Relaxed structures from a DFT study of these cases:
- an As vacancy with added H near the interface of Al2O3 on Ga-terminated GaAs(001)
- an As vacancy near the interface of Al2O3 on Ga-terminated GaAs(001)

They can include metastable forms and reference structures, such as a clean host or a free molecule. Learned potentials proposed many of the starting structures, and made any amorphous part.

A periodic cell (Al56As47Ga56H3O95, charge +2), relaxed in r2SCAN:
257
Lattice="11.3358 0 0 0 11.3358 0 -0.0466 0.1965 31.2178" pbc="T T T"
Ga 8.656 8.697 0.165
Ga 2.573 8.818 0.241
Ga 8.159 2.74 0.262
O 1.734 4.098 0.271
Ga 5.784 5.5 0.325
Ga 0.123 11.251 0.308
Ga 5.269 0.47 0.497
Ga 2.861 2.904 0.989
As 9.808 4.291 1.381
As 1.253 7.151 1.474
As 7.053 7.266 1.48
As 4.097 10.057 1.707
As 9.887 10.06 1.737
As 1.327 1.332 1.907
As 6.962 1.461 1.88
As 4.364 4.444 1.958
Ga 8.45 5.741 2.896
Ga 11.214 2.968 2.97
Ga 2.684 5.843 3.021
Ga 11.288 8.536 3.035
Ga 5.6 8.603 2.986
Ga 8.445 0.045 3.186
Ga 5.698 2.968 3.32
Ga 2.775 11.348 3.283
As 1.319 4.349 4.434
As 9.839 7.126 4.429
As 9.842 1.566 4.495
As 4.153 7.226 4.451
As 6.989 9.958 4.514
As 4.194 1.51 4.599
As 7.129 4.438 4.556
As 1.313 9.925 4.57
Ga 5.616 0.074 5.949
Ga 11.254 0.103 5.882
Ga 2.726 2.95 5.906
Ga 8.47 2.959 5.945
Ga 5.58 5.801 5.863
Ga 11.259 5.751 5.87
Ga 8.431 8.536 5.873
Ga 2.773 8.576 5.947
As 1.328 1.506 7.331
As 7.032 1.526 7.331
As 4.176 4.369 7.298
As 1.338 7.155 7.331
As 6.994 7.175 7.331
As 9.841 9.998 7.284
As 9.877 4.357 7.357
As 4.178 10.008 7.355
Ga 2.759 0.095 8.736
Ga 8.461 0.096 8.694
Ga 5.576 2.931 8.705
Ga 11.264 2.923 8.747
Ga 2.767 5.76 8.724
Ga 8.422 5.762 8.723
Ga 5.588 8.59 8.742
Ga 11.257 8.601 8.71
As 4.176 1.513 10.149
As 1.358 4.341 10.133
As 7.001 4.339 10.142
As 9.835 7.189 10.143
As 7.039 10.03 10.107
As 9.848 1.487 10.171
As 4.154 7.195 10.174
As 1.334 10.009 10.168
Ga 5.633 0.081 11.499
Ga 2.735 2.916 11.537
Ga 8.405 2.907 11.541
Ga 5.579 5.756 11.533
Ga 11.28 5.769 11.508
Ga 8.422 8.631 11.518
Ga 11.304 0.119 11.591
Ga 2.717 8.588 11.606
As 4.131 4.348 12.919
As 9.895 4.306 12.896
As 7.022 7.217 12.949
As 1.373 1.535 13.041
As 6.921 1.53 13.016
As 1.294 7.129 13.036
As 9.88 9.964 13.01
As 4.2 10.081 12.963
Ga 8.691 0.365 14.144
Ga 8.479 5.73 14.214
Ga 5.225 8.281 14.181
Ga 2.886 0.197 14.447
Ga 5.433 2.974 14.415
Ga 11.291 3 14.426
Ga 2.747 5.68 14.409
Ga 0.018 8.65 14.494
As 6.981 4.451 15.551
As 9.878 7.004 15.785
As 1.612 9.984 15.792
As 9.877 1.531 15.865
As 3.965 7.188 15.883
As 4.12 1.653 16.014
As 1.388 4.29 15.959
H 6.729 10.684 16.534
Ga 8.205 2.962 16.925
Ga 0.226 0.157 17.002
Ga 5.578 5.799 17.001
Ga 5.853 0.438 17.242
Ga 0.249 5.959 17.334
Ga 2.387 2.7 17.646
Ga 8.402 7.364 17.586
Ga 2.634 8.652 17.747
O 6.991 1.858 17.9
O 6.651 7.132 17.939
O 0.935 7.677 17.907
H 4.981 4.752 17.983
O 1.27 1.221 18.202
O 8.731 3.82 18.436
O 11.176 10.351 18.435
O 4.325 8.407 18.6
O 4.795 11.273 18.687
O 11.289 5.094 18.927
Al 11.151 8.656 18.882
O 2.841 3.882 19.011
O 9.529 7.806 18.987
O 2.346 9.986 19.227
Al 7.518 2.433 19.537
Al 5.795 7.626 19.57
Al 1.116 11.282 19.593
Al 10.043 3.903 19.684
Al 4.087 9.768 19.784
Al 5.201 0.81 20.129
O 6.385 3.787 20.087
Al 4.379 4.048 20.123
Al 1.391 4.765 20.163
O 4.901 6.041 20.2
O 6.918 0.78 20.314
O 9.143 2.319 20.256
O 1.887 6.622 20.307
O 0.351 3.179 20.355
O 7.333 6.9 20.389
O 6.103 9.333 20.357
O 0.024 8.624 20.647
O 4.347 2.245 20.724
Al 8.875 7.647 20.695
Al 7.238 5.189 20.831
O 10.892 11.293 20.754
O 9.056 4.932 20.875
O 1.861 0.881 21.011
Al 3.474 6.695 21.066
O 3.92 8.432 21.129
O 8.75 9.356 21.099
Al 7.338 10.499 21.186
O 4.287 11.019 21.186
Al 9.738 1.149 21.337
O 3.067 4.662 21.294
Al 0.591 7.083 21.459
Al 10.403 9.828 21.618
Al 0.904 2.212 21.679
O 0.311 5.3 21.664
Al 3.383 1.189 21.857
O 9.894 7.131 22.108
O 8.577 0.24 22.202
Al 5.02 9.279 22.292
Al 10.004 5.246 22.432
O 6.766 5.208 22.537
O 10.764 1.856 22.609
O 2.183 2.725 22.825
O 6.475 10.329 22.816
O 3.553 6.571 22.925
O 6.056 7.869 23.032
Al 2.982 4.472 23.058
O 1.057 7.673 23.065
O 6.677 2.104 23.26
O 9.025 3.843 23.314
Al 5.393 6.184 23.349
O 10.767 9.704 23.337
O 3.999 0.83 23.476
Al 7.233 3.787 23.524
O 4.636 4.38 23.625
O 3.721 9.396 23.61
Al 7.669 0.331 23.75
Al 2.646 7.913 23.85
Al 10.655 7.599 23.875
Al 9.848 2.446 24.013
O 10.653 5.802 24.054
Al 7.16 8.829 24.112
O 1.499 0.68 24.293
Al 5.349 1.601 24.29
O 8.263 10.169 24.545
Al 0.389 10.66 24.501
Al 3.084 10.887 24.486
Al 1.548 2.56 24.639
O 2.032 4.429 24.576
O 8.781 7.791 24.7
O 8.767 1.376 24.835
O 11.165 3.068 24.97
O 1.772 9.674 25.042
O 5.3 6.285 25.096
O 6.435 0.476 25.209
O 6.822 4.211 25.165
Al 5.014 4.447 25.426
Al 10.874 4.783 25.433
O 4.688 2.639 25.521
O 2.325 7.17 25.509
Al 9.483 9.381 25.528
O 11.022 8.171 25.597
O 6.121 8.946 25.629
O 10.608 10.777 25.843
Al 2.246 5.445 26.048
O 3.997 11.388 25.957
O 9.391 5.123 26.346
Al 1.334 8.454 26.273
Al 7.8 1.141 26.427
O 2.038 2.298 26.393
Al 5.855 7.329 26.365
Al 5.657 10.513 26.391
Al 8.959 7.087 26.526
Al 3.716 1.728 26.622
Al 7.607 4.56 26.727
O 3.759 4.847 26.66
O 0.629 5.215 26.763
O 7.337 6.495 26.836
O 7.932 2.773 27.038
O 8.864 8.901 27.109
O 4.609 7.223 27.597
Al 10.547 11.09 27.573
O 6.69 11.485 27.616
O 9.081 0.683 27.813
Al 0.869 2.297 27.795
O 6.049 4.513 27.802
O 2.096 9.009 27.785
O 4.837 9.825 27.865
O 0.711 0.551 28.035
O 10.678 3.155 28.002
O 9.95 6.91 28.011
Al 10.399 5.165 28.12
O 4.359 1.671 28.236
Al 4.506 5.527 28.273
Al 9.017 2.643 28.436
Al 3.754 8.524 28.416
O 11.012 9.691 28.514
O 8.626 4.504 28.756
Al 9.657 8.544 28.777
Al 4.827 11.301 28.791
Al 1.429 10.35 28.931
O 1.865 2.836 29.143
O 3.026 5.386 29.122
Al 7.693 11.45 29.227
Al 6.949 4.85 29.296
O 3.027 11.285 29.313
Al 3.142 1.715 29.55
O 0.096 5.338 29.6
O 5.682 6.028 29.733
O 8.427 9.838 29.718
Al 1.713 4.576 29.81
O 8.283 1.843 29.886
O 3.536 8.471 30.097
O 6.013 11.442 30.097
H 10.767 0.952 30.392
O 9.781 7.723 30.482
O 1.169 10.134 30.714
O 6.897 4.22 30.933
O 3.945 1.972 31.073
Ga 10.852 6.26 31.144

A periodic cell (Al56As47Ga56H3O95, charge +2), relaxed in r2SCAN:
257
Lattice="11.3358 0 0 0 11.3358 0 -0.0466 0.1965 31.2178" pbc="T T T"
Ga 8.156 2.729 0.25
Ga 8.645 8.693 0.166
O 1.726 4.097 0.277
Ga 5.776 5.483 0.327
Ga 2.543 8.818 0.254
Ga 0.105 11.259 0.307
Ga 5.263 0.466 0.499
Ga 2.857 2.905 0.997
As 9.795 4.286 1.379
As 1.236 7.148 1.473
As 7.04 7.264 1.464
As 4.085 10.058 1.699
As 9.875 10.066 1.73
As 1.319 1.334 1.9
As 6.959 1.463 1.871
As 4.358 4.447 1.962
Ga 8.444 5.75 2.89
Ga 11.216 2.977 2.968
Ga 2.683 5.857 3.022
Ga 11.283 8.547 3.032
Ga 5.596 8.611 2.978
Ga 8.446 0.058 3.185
Ga 2.776 0.022 3.277
Ga 5.703 2.978 3.315
As 1.322 4.363 4.425
As 9.836 7.139 4.415
As 4.155 7.243 4.444
As 9.845 1.583 4.489
As 7.131 4.453 4.545
As 6.987 9.971 4.5
As 4.196 1.525 4.581
As 1.314 9.939 4.559
Ga 5.624 0.101 5.934
Ga 11.266 0.126 5.874
Ga 2.741 2.971 5.894
Ga 8.483 2.99 5.94
Ga 5.591 5.824 5.856
Ga 11.269 5.775 5.858
Ga 2.781 8.601 5.941
Ga 8.439 8.559 5.86
As 1.345 1.534 7.314
As 7.043 1.555 7.309
As 4.193 4.389 7.28
As 9.89 4.394 7.347
As 1.347 7.18 7.315
As 7.007 7.204 7.315
As 4.186 10.046 7.337
As 9.853 10.02 7.264
Ga 2.776 0.134 8.73
Ga 8.482 0.133 8.667
Ga 5.605 2.967 8.694
Ga 11.289 2.96 8.728
Ga 2.786 5.786 8.701
Ga 8.45 5.815 8.718
Ga 5.605 8.634 8.715
Ga 11.273 8.633 8.699
As 9.877 1.517 10.134
As 4.201 1.558 10.137
As 1.373 4.383 10.112
As 7.04 4.381 10.119
As 4.172 7.238 10.126
As 1.346 10.047 10.149
As 7.066 10.068 10.075
As 9.856 7.246 10.151
Ga 5.667 0.116 11.467
Ga 2.759 2.971 11.521
Ga 8.475 2.962 11.507
Ga 5.626 5.834 11.478
Ga 11.306 5.813 11.506
Ga 8.454 8.719 11.529
Ga -0.017 0.16 11.578
Ga 2.723 8.605 11.568
As 4.143 4.477 12.843
As 9.958 4.331 12.896
As 7.078 7.262 12.921
As 4.238 10.071 12.891
As 1.386 1.58 13.007
As 6.993 1.574 12.951
As 1.298 7.194 13.033
As 9.898 10.056 13.059
Ga 8.769 0.52 14.194
Ga 5.504 3.072 14.219
Ga 8.582 5.811 14.196
Ga 5.282 8.315 14.158
Ga 2.893 0.167 14.322
Ga 2.74 5.738 14.406
Ga 0.09 3.109 14.47
Ga -0.011 8.66 14.543
As 6.98 4.541 15.434
As 4.141 1.742 15.707
As 1.629 10.027 15.772
As 9.873 7.009 15.867
As 4.008 7.26 15.867
As 9.941 1.702 15.952
As 1.628 4.252 16.011
Ga 8.282 3.281 16.936
Ga 0.248 0.181 17.009
Ga 5.543 5.771 16.961
Ga 5.765 0.88 17.221
Ga 0.369 5.93 17.215
H 6.421 10.814 17.306
Ga 2.639 8.639 17.709
O 7.093 2.162 17.859
Ga 2.826 2.351 17.874
H 4.889 4.695 17.873
Ga 8.533 6.518 17.852
O 0.971 7.666 17.89
O 6.695 6.902 18.005
O 1.359 1.142 18.241
O 8.849 4.575 18.23
O 11.182 10.292 18.397
O 4.419 1.268 18.539
O 4.282 8.359 18.722
Al 11.1 8.58 18.832
O 0.05 5.115 18.872
O 2.901 3.78 19.105
O 9.571 7.577 19.056
O 2.34 9.947 19.251
Al 5.818 7.551 19.522
Al 7.318 2.337 19.591
Al 10.045 4.083 19.628
Al 1.082 11.236 19.588
O 9.048 2.416 19.98
Al 3.9 9.543 20.036
Al 4.965 0.977 20.144
O 6.345 3.764 20.128
Al 1.384 4.771 20.135
O 6.699 0.731 20.17
Al 4.343 4.029 20.245
O 0.271 3.21 20.348
O 4.898 6.006 20.293
O 1.905 6.638 20.314
O 5.96 9.265 20.408
O 7.31 6.9 20.454
O -0.022 8.65 20.626
O 10.79 11.346 20.649
Al 8.859 7.653 20.715
O 9.004 4.931 20.894
Al 7.176 5.19 20.876
O 1.769 0.868 21.041
O 8.679 9.382 21.03
O 4.129 11.063 21.027
O 4.314 2.337 21.059
Al 7.211 10.487 21.118
Al 9.643 1.243 21.163
Al 3.446 6.619 21.158
O 2.998 4.691 21.364
Al 0.589 7.12 21.421
O 3.796 8.38 21.366
O 0.237 5.354 21.596
Al 10.334 9.886 21.552
Al 0.82 2.223 21.655
O 8.453 0.333 22.039
Al 3.252 1.202 21.957
O 9.827 7.153 22.165
Al 9.967 5.253 22.431
Al 5.06 9.17 22.429
O 10.642 1.879 22.51
O 6.71 5.174 22.575
O 6.375 10.402 22.738
O 2.104 2.693 22.842
O 3.541 6.513 23.024
Al 2.952 4.437 23.121
O 1.049 7.665 23.052
O 6.084 7.812 23.113
O 6.631 2.083 23.268
O 8.976 3.837 23.32
O 10.753 9.755 23.259
Al 5.361 6.118 23.429
O 3.955 0.75 23.504
Al 7.19 3.754 23.551
Al 7.616 0.259 23.669
O 4.601 4.335 23.697
O 3.762 9.342 23.733
Al 10.666 7.554 23.851
Al 2.627 7.886 23.883
Al 9.783 2.406 23.97
O 10.658 5.764 24.045
Al 7.21 8.649 24.234
O 1.463 0.658 24.303
Al 5.321 1.539 24.293
O 8.258 10.068 24.422
Al 0.351 10.641 24.471
Al 3.061 10.84 24.538
O 1.967 4.389 24.605
Al 1.49 2.518 24.659
O 8.728 1.292 24.774
O 8.738 7.698 24.762
O 11.101 3.011 24.946
O 1.731 9.646 25.031
O 6.417 0.391 25.183
O 6.811 4.19 25.188
O 5.298 6.242 25.167
Al 10.84 4.732 25.421
O 4.691 2.576 25.547
Al 5.013 4.389 25.504
O 2.269 7.137 25.533
Al 9.465 9.346 25.518
O 10.995 8.17 25.551
O 6.143 8.887 25.694
O 10.57 10.75 25.821
O 3.97 11.35 25.997
Al 2.199 5.41 26.076
O 9.365 5.104 26.333
Al 1.294 8.441 26.279
Al 7.776 1.09 26.389
O 2.007 2.267 26.403
Al 5.836 7.282 26.442
Al 5.639 10.47 26.408
Al 3.688 1.695 26.642
Al 8.929 7.044 26.555
O 3.706 4.794 26.674
Al 7.603 4.519 26.754
O 0.578 5.167 26.77
O 7.318 6.459 26.92
O 7.916 2.722 26.998
O 8.848 8.879 27.102
O 4.553 7.187 27.621
Al 10.524 11.06 27.556
O 6.675 11.454 27.601
O 9.062 0.653 27.79
Al 0.841 2.268 27.808
O 5.985 4.464 27.775
O 2.07 8.998 27.78
O 4.817 9.79 27.885
O 0.684 0.522 28.027
O 10.645 3.124 27.997
O 9.948 6.889 28.01
Al 10.381 5.134 28.108
O 4.331 1.647 28.255
Al 4.436 5.489 28.284
Al 8.987 2.594 28.408
Al 3.714 8.5 28.43
O 10.995 9.66 28.493
O 8.558 4.467 28.691
Al 9.638 8.525 28.781
Al 4.787 11.271 28.806
Al 1.399 10.33 28.936
O 2.927 5.393 29.085
O 1.832 2.809 29.156
Al 7.665 11.426 29.218
Al 6.889 4.808 29.273
O 2.994 11.266 29.322
Al 3.114 1.695 29.569
O 0.039 5.294 29.61
O 5.608 5.961 29.725
O 8.411 9.82 29.706
Al 1.661 4.552 29.817
O 8.256 1.819 29.866
O 3.497 8.46 30.107
O 5.992 11.422 30.09
H 10.758 0.958 30.381
O 9.764 7.713 30.478
O 1.133 10.123 30.713
O 6.897 4.213 30.92
O 3.937 1.968 31.074
Ga 10.827 6.249 31.152

A periodic cell (Al56As47Ga56H3O95, charge +2), relaxed in r2SCAN:
257
Lattice="11.3358 0 0 0 11.3358 0 -0.0466 0.1965 31.2178" pbc="T T T"
Ga 8.637 8.696 0.164
Ga 2.557 8.826 0.247
Ga 8.149 2.728 0.271
O 1.737 4.107 0.252
Ga 5.769 5.491 0.346
Ga 0.097 11.256 0.316
Ga 5.25 0.471 0.481
Ga 2.847 2.902 0.976
As 9.783 4.295 1.396
As 1.23 7.16 1.484
As 7.024 7.273 1.488
As 4.071 10.07 1.711
As 9.851 10.069 1.745
As 1.299 1.347 1.904
As 6.929 1.462 1.884
As 4.332 4.444 1.972
Ga 8.415 5.747 2.912
Ga 11.184 2.973 2.99
Ga 2.651 5.846 3.041
Ga 11.251 8.542 3.049
Ga 5.564 8.611 3.002
Ga 8.403 0.049 3.206
Ga 2.734 0.022 3.288
Ga 5.661 2.968 3.337
As 9.792 7.138 4.446
As 9.796 1.581 4.513
As 1.272 4.363 4.459
As 4.108 7.243 4.47
As 6.936 9.971 4.539
As 4.14 1.521 4.613
As 7.083 4.45 4.572
As 1.266 9.943 4.582
Ga 11.199 0.114 5.907
Ga 2.672 2.957 5.933
Ga 5.532 5.815 5.887
Ga 11.203 5.763 5.899
Ga 8.378 8.547 5.899
Ga 5.545 0.085 5.978
Ga 8.42 2.978 5.972
Ga 2.718 8.594 5.971
As 6.964 1.544 7.343
As 4.117 4.386 7.317
As 9.777 10.016 7.31
As 1.262 1.522 7.364
As 9.81 4.386 7.399
As 1.269 7.183 7.354
As 6.932 7.196 7.363
As 4.097 10.031 7.401
Ga 8.373 0.107 8.714
Ga 5.516 2.95 8.727
Ga 2.699 5.782 8.737
Ga 2.659 0.107 8.802
Ga 11.187 2.93 8.784
Ga 8.356 5.798 8.781
Ga 5.522 8.616 8.779
Ga 11.185 8.622 8.752
As 1.279 4.377 10.144
As 4.115 1.532 10.177
As 9.738 1.498 10.191
As 6.933 4.352 10.177
As 4.072 7.221 10.196
As 9.751 7.254 10.213
As 6.968 10.05 10.156
As 1.198 10.041 10.253
Ga 2.661 2.947 11.529
Ga 5.51 5.787 11.542
Ga 11.2 5.8 11.533
Ga 5.572 0.115 11.55
Ga 8.32 2.907 11.592
Ga 2.618 8.598 11.633
Ga 8.357 8.716 11.64
Ga 11.066 0.1 11.692
As 9.805 4.342 12.904
As 4.05 4.393 12.925
As 1.222 1.57 12.957
As 6.952 7.225 12.984
As 4.119 10.09 12.983
As 6.888 1.52 13.078
As 1.178 7.178 13.081
As 9.615 10.099 13.281
Ga 5.182 8.312 14.211
Ga 2.658 0.192 14.324
Ga 5.393 2.975 14.334
Ga 8.446 5.774 14.275
Ga 11.235 3.043 14.39
Ga 2.664 5.723 14.402
Ga 11.155 8.651 14.551
Ga 8.216 0.312 14.776
As 6.908 4.434 15.543
As 3.822 1.76 15.83
As 1.49 9.993 15.762
As 9.894 1.714 15.925
As 1.351 4.296 15.92
As 9.76 7.004 15.913
As 3.954 7.148 15.91
H 4.643 0.651 16.429
Ga 0.118 0.166 16.997
Ga 6.764 0.392 16.978
Ga 8.346 3.273 17.029
Ga 5.538 5.719 17.053
Ga 0.246 5.96 17.269
Ga 2.25 2.728 17.637
Ga 2.645 8.578 17.578
Ga 8.52 6.511 17.947
O 0.961 7.65 17.882
O 7.257 2.022 17.952
H 4.936 4.618 18.037
O 6.682 6.916 17.997
O 5.399 11.238 18.066
O 1.221 1.202 18.201
O 8.858 4.577 18.311
O 11.084 10.316 18.413
O 4.282 8.353 18.676
O 0.053 5.086 18.904
Al 11.147 8.604 18.854
O 2.778 3.882 18.998
O 9.634 7.581 19.072
O 2.22 9.93 19.177
Al 5.868 7.553 19.547
Al 5.229 0.577 19.627
Al 1.046 11.28 19.552
Al 7.388 2.282 19.706
Al 10.092 4.038 19.689
Al 3.718 9.436 19.942
Al 4.41 3.982 19.99
O 9.121 2.399 20.062
O 6.439 3.752 20.136
Al 1.424 4.741 20.135
O 4.978 6.028 20.217
O 6.871 0.645 20.257
O 4.423 2.087 20.309
O 1.948 6.575 20.319
O 0.336 3.166 20.366
O 7.428 6.836 20.39
O 6.135 9.145 20.527
O 0.074 8.639 20.636
Al 8.941 7.63 20.734
O 4.251 10.939 20.735
O 10.879 11.345 20.701
O 9.097 4.901 20.949
Al 7.276 5.155 20.889
O 1.882 0.874 20.976
Al 3.519 6.54 21.104
O 8.802 9.354 21.08
Al 9.732 1.233 21.238
Al 7.348 10.434 21.197
O 3.187 4.588 21.276
O 3.829 8.317 21.281
Al 0.64 7.083 21.441
Al 3.54 1.055 21.538
O 0.342 5.301 21.648
Al 10.45 9.862 21.583
Al 0.938 2.201 21.691
O 8.56 0.307 22.117
O 9.943 7.128 22.15
Al 5.169 9.083 22.286
Al 10.059 5.232 22.473
O 10.743 1.871 22.559
O 6.804 5.17 22.579
O 2.117 2.815 22.846
O 6.495 10.289 22.808
O 3.574 6.475 22.963
Al 3.01 4.454 23.073
O 1.104 7.664 23.051
O 6.142 7.767 23.088
O 4.056 0.779 23.22
O 6.695 2.091 23.231
O 10.824 9.756 23.291
O 9.05 3.839 23.358
Al 5.424 6.096 23.397
Al 7.261 3.754 23.568
O 4.673 4.332 23.638
O 3.82 9.355 23.574
Al 7.701 0.312 23.718
Al 2.697 7.894 23.834
Al 10.72 7.578 23.869
Al 9.874 2.425 24.007
O 10.715 5.787 24.077
O 1.555 0.687 24.241
Al 5.333 1.545 24.206
Al 7.233 8.768 24.156
Al 3.128 10.876 24.345
O 8.324 10.142 24.493
Al 0.439 10.676 24.475
Al 1.569 2.583 24.626
O 2.073 4.442 24.614
O 8.813 7.765 24.72
O 8.785 1.354 24.817
O 11.181 3.052 24.971
O 1.832 9.664 24.96
O 5.295 6.242 25.132
O 6.457 0.452 25.158
O 6.824 4.18 25.197
O 4.659 2.584 25.445
Al 5.015 4.394 25.45
Al 10.892 4.761 25.456
O 2.362 7.171 25.509
Al 9.539 9.378 25.518
O 11.072 8.2 25.56
O 6.162 8.921 25.635
O 10.663 10.78 25.832
O 4.03 11.388 25.813
Al 2.267 5.448 26.08
Al 1.382 8.481 26.23
Al 5.666 10.506 26.348
Al 7.806 1.129 26.407
O 2.032 2.271 26.378
O 9.4 5.119 26.35
Al 5.857 7.309 26.378
Al 8.958 7.083 26.535
Al 3.703 1.684 26.567
O 3.769 4.804 26.687
Al 7.618 4.548 26.757
O 0.642 5.205 26.784
O 7.343 6.487 26.851
O 7.939 2.755 27.032
O 8.896 8.909 27.092
O 4.61 7.222 27.605
Al 10.559 11.09 27.567
O 6.698 11.466 27.58
O 9.087 0.673 27.8
Al 0.87 2.302 27.784
O 6.046 4.5 27.814
O 2.091 9.034 27.758
O 4.798 9.841 27.805
O 0.713 0.559 28.045
O 10.673 3.153 28.002
O 9.953 6.914 28.011
Al 10.393 5.166 28.126
O 4.345 1.636 28.181
Al 4.496 5.524 28.286
Al 9.017 2.626 28.434
Al 3.737 8.529 28.397
O 11.012 9.699 28.525
O 8.607 4.498 28.74
Al 9.661 8.55 28.781
Al 4.807 11.284 28.777
Al 1.423 10.355 28.941
O 1.877 2.858 29.116
O 2.981 5.444 29.09
Al 7.685 11.44 29.209
Al 6.934 4.839 29.31
O 3.02 11.29 29.315
Al 3.143 1.724 29.519
O 0.072 5.336 29.611
O 5.653 6.004 29.747
O 8.413 9.829 29.706
Al 1.701 4.594 29.795
O 8.269 1.833 29.879
O 3.513 8.513 30.077
O 5.998 11.435 30.073
H 10.741 0.948 30.391
O 9.767 7.724 30.485
O 1.156 10.146 30.723
O 6.893 4.218 30.947
O 3.943 1.986 31.043
Ga 10.836 6.26 31.159
